Relaxed structures from a DFT study of atomic H adsorbed on Co/Si-terminated CoSi(100) precovered with 5.1 P per nm²

They can include metastable forms and reference structures, such as a clean host or a free molecule. Learned potentials proposed many of the starting structures, and made any amorphous part.

A slab (Co64HP8Si64), relaxed in rev-vdW-DF2 with the first 64 atoms held:
137
Lattice="12.4992 0 0 0 12.4992 0 0 0 22.5" pbc="T T F"
Co 0 2.219 6
Co 6.25 2.219 6
Co 3.125 5.344 6
Co 9.374 5.344 6
Co 0 8.469 6
Co 6.25 8.469 6
Co 3.125 11.594 6
Co 9.374 11.594 6
Si 0.983 0 6.055
Si 7.232 0 6.055
Si 4.107 3.125 6.055
Si 10.357 3.125 6.055
Si 0.983 6.25 6.055
Si 7.232 6.25 6.055
Si 4.107 9.374 6.055
Si 10.357 9.374 6.055
Si 4.687 0.58 6.874
Si 10.937 0.58 6.874
Co 2.468 1.562 6.929
Co 8.718 1.562 6.929
Si 1.562 3.704 6.874
Si 7.812 3.704 6.874
Co 5.593 4.687 6.929
Co 11.842 4.687 6.929
Si 4.687 6.829 6.874
Si 10.937 6.829 6.874
Co 2.468 7.812 6.929
Co 8.718 7.812 6.929
Si 1.562 9.954 6.874
Si 7.812 9.954 6.874
Co 5.593 10.937 6.929
Co 11.842 10.937 6.929
Co 4.687 2.468 8.21
Co 10.937 2.468 8.21
Co 1.562 5.593 8.21
Co 7.812 5.593 8.21
Co 4.687 8.718 8.21
Co 10.937 8.718 8.21
Co 1.562 11.842 8.21
Co 7.812 11.842 8.21
Si 0.58 1.562 8.264
Si 6.829 1.562 8.264
Si 3.704 4.687 8.264
Si 9.954 4.687 8.264
Si 0.58 7.812 8.264
Si 6.829 7.812 8.264
Si 3.704 10.937 8.264
Si 9.954 10.937 8.264
Co 5.344 0 9.139
Co 11.594 0 9.139
Si 3.125 0.983 9.084
Si 9.374 0.983 9.084
Co 2.219 3.125 9.139
Co 8.469 3.125 9.139
Si 0 4.107 9.084
Si 6.25 4.107 9.084
Co 5.344 6.25 9.139
Co 11.594 6.25 9.139
Si 3.125 7.232 9.084
Si 9.374 7.232 9.084
Co 2.219 9.374 9.139
Co 8.469 9.374 9.139
Si 0 10.357 9.084
Si 6.25 10.357 9.084
Co 0.003 2.204 10.418
Co 6.256 2.201 10.421
Co 3.127 5.328 10.418
Co 9.373 5.334 10.424
Co 0.004 8.454 10.415
Co 6.247 8.456 10.423
Co 3.127 11.58 10.419
Co 9.375 11.579 10.422
Si 4.122 3.114 10.464
Si 10.37 3.113 10.464
Si 0.997 6.24 10.463
Si 7.243 6.242 10.468
Si 4.117 9.367 10.464
Si 10.369 9.37 10.464
Si 0.995 12.491 10.466
Si 7.246 12.486 10.471
Si 4.649 0.576 11.32
Si 10.901 0.573 11.324
Co 2.48 1.566 11.311
Co 8.732 1.565 11.32
Si 1.525 3.699 11.322
Si 7.775 3.705 11.325
Co 5.609 4.689 11.309
Co 11.856 4.691 11.309
Si 4.644 6.822 11.322
Si 10.908 6.826 11.31
Co 2.48 7.815 11.309
Co 8.719 7.825 11.328
Si 1.524 9.95 11.322
Si 7.775 9.948 11.316
Co 5.606 10.937 11.317
Co 11.855 10.941 11.308
Co 4.711 2.489 12.623
Co 10.963 2.48 12.625
Si 9.981 4.596 12.646
Co 1.58 5.613 12.626
Co 7.826 5.629 12.645
Co 4.698 8.734 12.625
Co 10.96 8.737 12.611
Co 7.838 11.818 12.645
Co 1.582 11.861 12.629
Si 0.603 1.479 12.664
Si 6.859 1.473 12.66
Si 3.725 4.602 12.654
Si 0.605 7.732 12.658
Si 6.826 7.733 12.659
Si 3.72 10.858 12.657
Si 9.983 10.858 12.668
Co 5.202 0.076 13.503
Co 11.451 0.054 13.513
Co 2.082 3.19 13.506
Co 8.339 3.196 13.507
Co 5.19 6.297 13.505
Co 11.45 6.319 13.505
Si 9.361 7.395 13.543
Co 2.078 9.432 13.505
Si 3.091 1.209 13.586
Si 9.345 1.208 13.588
Si 6.212 4.314 13.582
Si 12.465 4.328 13.582
Si 3.084 7.444 13.587
Co 8.354 9.407 13.609
Si 6.194 10.597 13.597
Si 12.469 10.569 13.582
P 6.167 2.35 14.66
P 12.427 2.373 14.665
P 9.299 5.438 14.659
P 3.039 5.478 14.659
P 6.127 8.65 14.657
P 12.414 8.607 14.66
P 3.047 11.746 14.661
P 9.3 11.745 14.672
H 8.834 8.472 14.787

A slab (Co64HP8Si64), relaxed in rev-vdW-DF2 with the first 64 atoms held:
137
Lattice="12.4992 0 0 0 12.4992 0 0 0 22.5" pbc="T T F"
Co 0 2.219 6
Co 6.25 2.219 6
Co 3.125 5.344 6
Co 9.374 5.344 6
Co 0 8.469 6
Co 6.25 8.469 6
Co 3.125 11.594 6
Co 9.374 11.594 6
Si 0.983 0 6.055
Si 7.232 0 6.055
Si 4.107 3.125 6.055
Si 10.357 3.125 6.055
Si 0.983 6.25 6.055
Si 7.232 6.25 6.055
Si 4.107 9.374 6.055
Si 10.357 9.374 6.055
Si 4.687 0.58 6.874
Si 10.937 0.58 6.874
Co 2.468 1.562 6.929
Co 8.718 1.562 6.929
Si 1.562 3.704 6.874
Si 7.812 3.704 6.874
Co 5.593 4.687 6.929
Co 11.842 4.687 6.929
Si 4.687 6.829 6.874
Si 10.937 6.829 6.874
Co 2.468 7.812 6.929
Co 8.718 7.812 6.929
Si 1.562 9.954 6.874
Si 7.812 9.954 6.874
Co 5.593 10.937 6.929
Co 11.842 10.937 6.929
Co 4.687 2.468 8.21
Co 10.937 2.468 8.21
Co 1.562 5.593 8.21
Co 7.812 5.593 8.21
Co 4.687 8.718 8.21
Co 10.937 8.718 8.21
Co 1.562 11.842 8.21
Co 7.812 11.842 8.21
Si 0.58 1.562 8.264
Si 6.829 1.562 8.264
Si 3.704 4.687 8.264
Si 9.954 4.687 8.264
Si 0.58 7.812 8.264
Si 6.829 7.812 8.264
Si 3.704 10.937 8.264
Si 9.954 10.937 8.264
Co 5.344 0 9.139
Co 11.594 0 9.139
Si 3.125 0.983 9.084
Si 9.374 0.983 9.084
Co 2.219 3.125 9.139
Co 8.469 3.125 9.139
Si 0 4.107 9.084
Si 6.25 4.107 9.084
Co 5.344 6.25 9.139
Co 11.594 6.25 9.139
Si 3.125 7.232 9.084
Si 9.374 7.232 9.084
Co 2.219 9.374 9.139
Co 8.469 9.374 9.139
Si 0 10.357 9.084
Si 6.25 10.357 9.084
Co 0.001 2.205 10.421
Co 6.234 2.201 10.436
Co 3.125 5.333 10.416
Co 9.379 5.327 10.418
Co 0.002 8.449 10.418
Co 6.254 8.453 10.415
Co 3.125 11.582 10.418
Co 9.373 11.579 10.418
Si 4.116 3.116 10.481
Si 10.368 3.114 10.468
Si 0.995 6.238 10.469
Si 7.247 6.239 10.463
Si 4.12 9.365 10.46
Si 10.369 9.362 10.463
Si 0.99 12.486 10.457
Si 7.242 12.489 10.467
Si 4.652 0.587 11.324
Si 10.891 0.572 11.321
Co 2.481 1.561 11.305
Co 8.722 1.564 11.314
Si 1.532 3.696 11.322
Si 7.774 3.699 11.324
Co 5.606 4.684 11.318
Co 11.861 4.685 11.315
Si 4.656 6.831 11.315
Si 10.901 6.821 11.322
Co 2.481 7.815 11.317
Co 8.733 7.814 11.307
Si 1.522 9.944 11.316
Si 7.774 9.949 11.321
Co 5.605 10.94 11.304
Co 11.851 10.935 11.304
Si 0.584 1.472 12.648
Co 10.965 2.485 12.63
Si 3.727 4.674 12.644
Co 1.585 5.591 12.636
Co 7.843 5.616 12.622
Co 4.714 8.737 12.618
Co 10.957 8.735 12.624
Si 3.727 10.847 12.643
Co 1.562 11.856 12.616
Co 7.826 11.859 12.633
Si 6.841 1.47 12.669
Co 4.687 2.515 12.718
Si 9.984 4.608 12.658
Si 0.607 7.728 12.658
Si 6.859 7.734 12.655
Si 9.971 10.85 12.654
Co 5.175 0.046 13.499
Co 11.444 0.047 13.5
Si 3.038 1.073 13.51
Co 2.134 3.148 13.531
Co 8.347 3.187 13.502
Co 5.208 6.323 13.508
Co 11.459 6.315 13.506
Co 8.327 9.435 13.503
Co 2.08 9.459 13.507
Si 9.345 1.197 13.587
Si 12.465 4.331 13.598
Si 6.239 4.354 13.601
Si 3.096 7.487 13.597
Si 9.343 7.452 13.587
Si 6.211 10.563 13.576
Si 12.449 10.559 13.582
H 3.675 2.811 14.019
P 6.262 2.393 14.68
P 12.478 2.374 14.667
P 3.059 5.541 14.673
P 9.302 5.488 14.661
P 6.167 8.603 14.659
P 12.412 8.596 14.66
P 3.017 11.658 14.673
P 9.291 11.731 14.658
